Simulation summary

According to r2SCAN with semicore states, a Ga atom (bonded to 4 O at 1.81 to 1.86 Å) in non-crystalline In–Ga–Zn oxide with [In]:[Ga]:[Zn] = 2:1:2 (defect-free, quenched sample 6) (remark: such values missed their lab check; a learned potential made the glass) has a quadrupole coupling C_Q of ⁷¹Ga of -13.2 MHz. According to LAK on r2SCAN geometries, a Ga atom (bonded to 4 O; 3.41 Å from the defect) at interstitial H (charge +1; as a hydroxyl; nearest metals Zn at 2.6 Å, In at 2.6 Å, In at 2.7 Å, Zn at 2.9 Å and Ga at 3.2 Å) in amorphous InGaZnO4 generated with a cooling rate of 270 K/ps (remark: such values missed their lab check; a learned potential made the glass; includes a lasting rearrangement of the glass) has a quadrupole coupling C_Q of ⁷¹Ga of 12.0 MHz. According to LAK on r2SCAN geometries, a Ga atom (bonded to 4 O at 1.82 to 1.86 Å) (the lower in coupling of 2 such) in non-crystalline In–Ga–Zn oxide with [In]:[Ga]:[Zn] = 1:4:1 (defect-free, quenched sample 7) (remark: such values missed their lab check; a learned potential made the glass) has a quadrupole coupling C_Q of ⁷¹Ga of 4.4 MHz. At the HSE06 on r2SCAN geometries level, a Ga atom (with a share of the trapped electrons; neighbours O at 1.89, 1.92 and 1.94 Å; nearest metal In at 2.60 Å; 1.66 Å from the defect) at an O vacancy with one H 2.1 Å away (charge -1; as H on metal; the missing O was bonded to 3 Ga; the metals nearest to the vacant site are Ga at 1.7 Å, In at 1.7 Å, Ga at 2.7 Å, Ga at 3.3 Å and Ga at 3.4 Å) in indium gallium oxide (amorphous, 1 In per 1 Ga) (remark: such values missed their lab check; a learned potential made the glass; metals trap two of the electrons, and in HSE06 such forms are almost never as stable as charge +1; includes a lasting rearrangement of the glass) shows a quadrupole coupling C_Q of ⁷¹Ga of -26.2 MHz and a field-gradient asymmetry η of 0.47.